Calculations on the reaction Si-O + NH3 → Si-NH2 + H-O of one molecule with one Si-O bond in OSG (SiCOH) with a Si-CH2-Si to Si-O-Si ratio of 1:3 (Si32C16O48H32 cell) (single typical site: bond length 1.64 Å, Si under attack with 2 O and 2 C neighbors, departing O with 2 Si neighbors and a bond angle of 131°) with PBE0-D3(BJ) on r²SCAN+rVV10 geometries (remark: the same calculation in r2SCAN+rVV10 missed its lab check on reaction energies; the glass is a bond-switching model; other bonds change too) yield a reaction energy (from the free gas and the empty glass, negative if favourable) of 1.44 eV.
Calculations on the reaction CH3OH* → CH3O* + H* on Ni(111) with optB88-vdW//rev-vdW-DF2 (remark: not checked against measurements) yield a reaction energy (each species adsorbed separately) of -0.56 eV.
With RPBE//r²SCAN+rVV10, we obtain for the reaction C4H9S* → C4H9* + S* at a full inhibitor layer of butanethiol (bound by BuSH → C4H9S* + ½ H2; 5.6 per nm²) on clean TiN (100) facet (1.78 nm² of surface per supercell) (remark: r2SCAN+rVV10 missed its lab check on layers' densities and losses; the products may lie far above their lowest places) a reaction energy (to the adsorbed products) of 2.68 eV.
With rev-vdW-DF2, we obtain for the reaction MoI4* + SiCl3* → MoI3* + SiCl3I* on Si-terminated Mo3Si(110) (remark: this method puts whole depositions too far uphill; an adsorbed state has a lower form, perhaps behind a barrier) a reaction energy (each species adsorbed separately) of 0.57 eV.
Calculations on the reaction Al(CH3)F* → Al(CH3)* + F* on Al/Co-terminated CoAl(110) with optB88-vdW//rev-vdW-DF2 (remark: this method puts whole depositions too far uphill) yield a reaction energy (each species adsorbed separately) of 0.55 eV.
With optB88-vdW//rev-vdW-DF2, we obtain for SiF2I2(ads) → SiF2I(ads) + I(ads) on Si-terminated RhSi(011) (MnP type, axes b < a < c) (remark: not checked against measurements) a reaction energy (each species adsorbed separately) of -1.48 eV.
With r²SCAN+rVV10//rev-vdW-DF2, we obtain for Al(CH2CHCH2)_ads → Al_ads + CH2CHCH2_ads on Al/Ni-terminated NiAl(110) (remark: this method puts whole depositions too far uphill) a reaction energy (each species adsorbed separately) of 0.86 eV.
Calculations on the reaction Al(CH3)Br2* → Al(CH3)Br* + Br* on Al-terminated Al3Ta(110) with rev-vdW-DF2 (remark: this method puts whole depositions too far uphill) yield a reaction energy (each species adsorbed separately) of 0.37 eV.
With optB88-vdW//rev-vdW-DF2, we obtain for the ALD surface step MoCl5* + B* → MoCl4* + BCl* on Mo(110) with 23.2 nm⁻² of preadsorbed B (slab area 1.12 × 10⁻¹⁴ cm² per cell) (remark: this method puts whole depositions too far uphill; an adsorbed state may be short-lived) a reaction energy (each species adsorbed separately) of -2.82 eV.
With ωB97M-V//r²SCAN+rVV10, we obtain for the reaction aniline → NHPh* + H* (by N-H scission) on bare amorphous HfO2 surface (1.19 nm² of surface per supercell) (remark: not checked against measurements; one patch of a glass that a learned potential made) a reaction energy (from the separated reactants to the adsorbed products, with the surface annealed) of -2.12 eV.
With rev-vdW-DF2, we obtain for the reaction H2O* → OH* + H* on Ru(0001) precovered with 11.8 O per nm² (1.02 nm² cell) (remark: not checked against measurements; the layer rearranges into a higher form than its reference, and a lower one may exist) a reaction energy (each species adsorbed separately) of 0.77 eV.
Calculations on the reaction O-H* + Hf(NMe2)4 → O-Hf(NMe2)3* + HNMe2 (Hf(NMe2)4 = tetrakis(dimethylamido)hafnium) at a full inhibitor layer of aniline (bound by aniline + OH* → C6H6N* + H2O; 3.9 per nm²), less one molecule per cell, on amorphous Ta2O5 with 4.7 OH per 100 Å² of surface (1.27 nm² of surface per supercell) with ωB97M-V//r²SCAN+rVV10 (remark: not checked against measurements; one patch of a glass that a learned potential made; the slab has a lower form) yield a reaction energy (from the separated reactants to the adsorbed products) of -2.14 eV and a reaction energy (from the separated reactants to the separated products) of -1.49 eV.
Calculations on the reaction CNH2* → CNH* + H* on Mo/N-terminated β-Mo2N(001) with RPBE//rev-vdW-DF2 (remark: not checked against measurements; the program warned about an electronic state) yield a reaction energy (each species adsorbed separately) of 0.13 eV.
Calculations on the step in which surface-bound cyclopentadienyl reacts with one O adatom to leave the CCHCHCHCH ring and OH bound to Co(0001) with optB88-vdW//rev-vdW-DF2 (remark: not checked against measurements) yield a reaction energy (each species adsorbed separately) of 0.95 eV.
Calculations on the reaction RuCp2 → C10H9Ru* + H* (by C-H scission; RuCp2 = bis(cyclopentadienyl)ruthenium) on W(110) (clean surface) (1.13 nm² of surface per supercell) with optB88-vdW//r²SCAN+rVV10 (remark: not checked against measurements) yield a reaction energy (from the separated reactants to the adsorbed products) of -3.50 eV.
With rev-vdW-DF2//r²SCAN+rVV10, we obtain for the reaction Zr(NMe2)4 → Zr(NMe2)3* + NMe2* (Zr(NMe2)4 = tetrakis(dimethylamido)zirconium) at a full inhibitor layer of (dimethylamino)trimethylsilane (bound by SiMe3(NMe2) + H* → SiC3H9* + C2H7N; 3.0 per nm²) on hydroxylated m-ZrO2(-111) with 4.5 bridging OH/nm² (1.33 nm² of surface per supercell) (remark: not checked against measurements; other bonds change too) a reaction energy (from the separated reactants to the adsorbed products) of 1.39 eV.
Calculations on the reaction SiHCH3* → SiCH3* + H* on Si-terminated ZrSi2(021) (axes c < a < b) with optB88-vdW//rev-vdW-DF2 (remark: not checked against measurements) yield a reaction energy (each species adsorbed separately) of -0.36 eV.
With rev-vdW-DF2//r²SCAN+rVV10, we obtain for the reaction N-H* + Hf(OiPr)4 → N-Hf(OiPr)3* + iPrOH (Hf(OiPr)4 = tetraisopropoxohafnium) on (0001) surface of β-Si3N4 with 6.0 OH and 6.0 NH groups per square nanometre (1.50 nm² of surface per supercell) (remark: not checked against measurements; the slab has a lower form) a reaction energy (from the separated reactants to the adsorbed products) of -0.64 eV, a reaction energy (from the separated reactants to the separated products) of -0.22 eV, a reaction energy (from the separated reactants to the separated products, with the surface annealed) of -0.38 eV and a desorption energy of the gaseous product of 0.43 eV.
With optB88-vdW//rev-vdW-DF2, we obtain for the reaction CCC* → C2* + C* on Si-terminated tetragonal MoSi2(112) (remark: not checked against measurements; the surface itself rearranges) a reaction energy (each species adsorbed separately) of 1.11 eV.
With r²SCAN+rVV10, we obtain for the reaction Si-O + HF → Si-F + H-O of one molecule with one Si-O bond in borosilicate glass (Si30B8O72 model, Si:B = 15:4) (attack on the Si of an SiO4 unit at one 1.63 Å bond chosen for a low saddle point, leaving O shared by 2 Si with a bridging angle of 133°) (remark: this method missed its lab check on reaction energies; the glass is a bond-switching model) a reaction energy (from the free gas and the empty glass, negative if favourable) of -0.17 eV.
With RPBE//rev-vdW-DF2, we obtain for the reaction CH2CH2CCCHCHC* → CHCH2CCCHCHC* + H* on Ir(211) (remark: not checked against measurements) a reaction energy (each species adsorbed separately) of -0.32 eV.
With optB88-vdW//r²SCAN+rVV10, we obtain for the reaction HfI4 → HfI3* + I* on W native oxide, modeled as a-WO3 with 4.1 OH/nm² (1.46 nm² of surface per supercell) (remark: not checked against measurements; one patch of a glass that a learned potential made) a reaction energy (from the separated reactants to the adsorbed products) of -1.28 eV.
Calculations on CH3CCH2(a) → CH2CCH2(a) + H(a) on the Si-terminated (111) face of NiSi2 with RPBE//rev-vdW-DF2 (remark: not checked against measurements) yield a reaction energy (each species adsorbed separately) of 0.25 eV.
With RPBE//rev-vdW-DF2, we obtain for the reaction Hf(N(CH3)2)2(NH2)* → Hf(N(CH3)2)2(NH)* + H* on Hf/N-terminated HfN(100) (remark: this method puts whole depositions too far uphill; the program warned about an electronic state) a reaction energy (each species adsorbed separately) of -0.70 eV.
Calculations on the reaction OH* + H* → H2O(g) (recombinative desorption) at two neighbouring top atoms (Ga-OH and Ga-H) on otherwise H-covered GaN(0001) (H on three top atoms in four, 1.05 nm² cell) with RPBE//r²SCAN+rVV10 (remark: not checked against measurements) yield a reaction energy (to the separated products) of 2.16 eV, a reaction energy (to the adsorbed products, before desorption) of 1.42 eV and a desorption energy of the gaseous product of 0.75 eV.
Calculations on the reaction Bi (adatom) + P (top layer) → Bi (top layer) + P (adatom) (an adatom's exchange into the top layer) on bare GaP(110) (slab model with a 1.25 nm² lateral cell) with r²SCAN+rVV10 (remark: not checked against measurements) yield a reaction energy of 1.12 eV and a reaction energy (to the product, at the best site found) of 1.06 eV.
With RPBE//rev-vdW-DF2, we obtain for Ti–ring bond cleavage on Al-terminated Al3Ti(110) (Ti(cyclo[CCHCHCHCHCH])(C6H6)* → Ti(C6H6)* + cyclo[CCHCHCHCHCH]*) (remark: this method puts whole depositions too far uphill) a reaction energy (each species adsorbed separately) of -0.68 eV.
Calculations on the reaction Si-O + HBr → Si-Br + H-O of one molecule with one Si-O bond in phosphosilicate glass with one P to eight Si (modelled as Si32P4O74) (at one 1.63 Å bond picked for a low transition state, with the attacked Si bonded to 4 O, and the leaving O to 2 Si at an angle of 127° to the bond) with r²SCAN on r²SCAN+rVV10 geometries (remark: the same calculation in r2SCAN+rVV10 missed its lab check on reaction energies; the glass is a bond-switching model) yield a reaction energy (from the free gas and the empty glass, negative if favourable) of 0.58 eV.
With RPBE//r²SCAN+rVV10, we obtain for the ligand transfer F* + Hacac → acac* + HF, which hands acac to a top Al atom (originally bonded to 3 O and 3 F) on surface-fluorinated α-Al2O3(0001), 15.3 F nm⁻² (periodic surface cell, 1.37 nm² in area) (remark: not checked against measurements; a surface atom is also pulled from its site; the product has a lower form) a reaction energy (from the separated reactants to the separated products) of 2.31 eV and a desorption energy of the gaseous product of 0.31 eV.
With RPBE//rev-vdW-DF2, we obtain for the reaction Ta(NH2)* → Ta* + NH2* on N-terminated ε-TaN(10-11) (remark: this method puts whole depositions too far uphill) a reaction energy (each species adsorbed separately) of 0.25 eV.
With r²SCAN on r²SCAN+rVV10 geometries, we obtain for the reaction B-O + HF → B-F + H-O of one molecule with one B-O bond in BPSG with an atomic ratio B:P:Si = 3:2:14 (modeled as Si28B6P4O75) (one 1.35 Å bond screened for low product energy, nearest neighbours 3 O for the attacked B and 1 B plus 1 Si for the leaving O, whose bond angle is 134°) (remark: the same calculation in r2SCAN+rVV10 missed its lab check on reaction energies; the glass is a bond-switching model; the attacked bond doesn't fully break) a reaction energy (from the free gas and the empty glass, negative if favourable) of -1.00 eV.
Calculations on the reaction O-H* + O-WF5* → (O)2WF4* + HF (later ligand exchange; following O-H* + WF6 → O-WF5* + HF; the grafted W is bonded to one O of the surface) on amorphous SiO2 with 4.1×10¹⁴ OH/cm² (slab model with a 1.45 nm² lateral cell) with RPBE//r²SCAN+rVV10 (remark: not checked against measurements; one patch of a glass that a learned potential made) yield a reaction energy (to the separated products) of 0.68 eV, a reaction energy (to the separated products, at the best site found) of 0.90 eV, a reaction energy (to the adsorbed products, before desorption) of 0.67 eV and a desorption energy of the gaseous product of 0.01 eV.